First-principles data

| Compound | Space group | System | Theory | Result |
|---|---|---|---|---|
| RhCoNiAl | I-4m2 | Ni_Al⁰ defect, calculated in a cell of 32 atoms | r²SCAN+rVV10 | DOS within ~0.4 eV of EF 0.774 states/eV per atom; spin polarization ratio near the Fermi energy -59.78 %; largest local spin magnetic moment μ_spin 1.910 μ_B |
| TlCrF6 | R-3 | Cr_Tl⁰ defect, calculated in a cell of 32 atoms | r²SCAN | net spin magnetization integrated over the cell 15 μ_B; largest local spin magnetic moment μ_spin 2.864 μ_B |
| Cs2GeCl5Br | I4mm | (100) surface, 3.7 Å film | HISS | ionization potential (IP) 7.83 eV |
| ordered InP0.5As0.5(100) | Pca2_1 | t_film = 7.3 Å | GAM | electron affinity 3.86 eV |